{"compound": "β-Ga2O3", "space_group": "No. 12", "system": "rhenium on the gallium site, ground-state configuration in each charge state", "method": "HSE", "remark": "the supercell may bias an open shell's anisotropy; not checked against measurements", "minimum principal component of the elastic dipole tensor, charge state +2, Fermi level at the valence band maximum (positive for expansion) [eV]": 2.8, "median eigenvalue of Pij for q = +2 and EF = Ev (positive = lattice expansion) [eV]": 5.2, "highest principal component of the elastic dipole tensor, P_max (charge state +2, Fermi level at the valence band maximum, positive for expansion of the host) [eV]": 8.0}
{"compound": "adsorbed Mo(NH3)(CO) on β-phase Mo2N(001) with a mixed Mo–N termination", "method": "r2SCAN+rVV10//rev-vdW-DF2", "remark": "the same calculation in rev-vdW-DF2 missed its lab check", "reaction energy of formation from solid molybdenum and the gases CH4, H2O, NH3 and H2 [eV]": 1.31}
{"compound": "non-crystalline SiO2 of normal mass density from a bond-switching simulation", "system": "reaction Si-O + HF → Si-F + H-O of one molecule with one Si-O bond, breaking one 1.62 Å bond, chosen for its low saddle-point energy, between an attacked Si with 4 O ligands and a leaving O linking 2 Si at an angle of 122°", "method": "r2SCAN on r2SCAN+rVV10 geometries", "remark": "not checked against measurements; the glass is a bond-switching model", "encounter complex energy relative to the infinitely separated molecule and glass [eV]": -0.36}
{"compound": "gas-phase electron-impact dissociative ionization e + CoOCl2 → CoOCl⁺ + Cl + 2e", "method": "r2SCAN-D4//ωB97X-D3(BJ)", "remark": "not checked against measurements; a ground state's spin is unsure", "reaction threshold energy from thermochemistry at 0 K [eV]": 12.98}